Crystal, Space group, System, Functional, Remark, Defect formation enthalpy ΔHf [eV]
BaSeS, Cmcm, "neutral Se vacancy, 30-atom cell, from the pure elements", r2SCAN+D3(BJ), -, 0.37
Ni₆P₄Sc, P-6m2, "neutral v(P) (9-fold site), pure-element reservoirs, 33-atom supercell", optB88-vdW, doubtful: it includes the strain energy of another functional's geometry, 1.81
Ge₃Mo₁₂Pt, Pmmm, "neutral v(Mo) (site 3 of 5), pure-element reservoirs, 32-atom supercell", r2SCAN, -, 2.62
Sc₂YZn, P4mm, "neutral v(Zn), pure-element reservoirs, 32-atom supercell", PET-OMAD-S (machine-learned potential), -, 1.34
manganese dioxide, Pnnm, "neutral v(O), supercell size: 24 atoms, chemical potential limit: O-rich", BEEF-vdW, doubtful: it includes the strain energy of another functional's geometry, 2.63
SSc₂Te, P6₃/mmc, "neutral v(Sc), pure-element reservoirs, 32-atom supercell", PBEsol, -, 1.96
SrLa2ZrO6, R3, "neutral La vacancy (site 1 of 2), 70-atom cell, from the pure elements", HSE06, doubtful: it includes the strain energy of another functional's geometry, 12.28
Ta8W, I4/mmm, "neutral O interstitial, 27-atom cell, W-rich", r2SCAN, -, -3.19
Ba₃Nb₄O₁₂, Im-3m, "neutral v(Ba), pure-element reservoirs, 38-atom supercell", SOGGA, doubtful: it includes the strain energy of another functional's geometry, 4.49
CdPb₃Sn₂Te₆, Pm, "neutral v(Sn) (site 1 of 2), pure-element reservoirs, 24-atom supercell", PBEsol, -, 1.20
AuKPRb, Ama2, "neutral Hᵢ, pure-element reservoirs, 32-atom supercell", HSE06, doubtful: it includes the strain energy of another functional's geometry, 1.12
LaNNiSi, P4/nmm, "neutral Si(Ni), pure-element reservoirs, 32-atom supercell", vdW-DF2, doubtful: it includes the strain energy of another functional's geometry, 1.26
CdSe₂Te₆Zn₇, Pmm2, "neutral v(Te) (site 3 of 4), pure-element reservoirs, 32-atom supercell", r2SCAN, -, 3.02
S₄SnV, P2/c, "neutral Va(S) (next to 2 Sn and 1 V), pure-element reservoirs, 24-atom supercell", rVV10, doubtful: this method may have relaxed the cell to another structure than the given one, 0.54
Bi₄O₃Sr₁₀, I4/mmm, "neutral v(Sr) (site 2 of 4), pure-element reservoirs, 34-atom supercell", r2SCAN, -, -0.94
AsO₆PbPt, P312, "neutral Liᵢ, pure-element reservoirs, 27-atom supercell", HSE06, doubtful: it includes the strain energy of another functional's geometry, -3.61